According to r²SCAN, Li$_2$Mn$_3$O$_7$ (lithium manganese oxide) (#2) has a Λ$_{50}$ at room temperature (phonon BTE, r2SCAN) of 68.4 nm and a τ$_{4ph}$⁻¹/τ$_{tot}$⁻¹ for heat-carrying modes (r2SCAN-BTE, T = 300 K) of 5.1 %.